First-principles data

DFT-PBE run on WGeSiO6 in P2 finished: formation energy = -1.88 eV/atom
MACE-MPA-0 (machine-learned potential) run on Heusler MnCo2Si (remark: without LO-TO splitting) finished: highest optical phonon frequency at Γ = 315 cm^-1
DFT-PBEsol run on TaP2 in C2/m finished: formation energy = -0.78 eV/atom
DFT-PBEsol run on Ti3TaNb2C6 in P2/m, +4.5% shear strain between [100] and [001] finished: density of states within about 0.4 eV of the Fermi energy = 0.301 states/eV per atom, elastic strain energy = 15.02 meV per atom, τ_shear = 10.24 GPa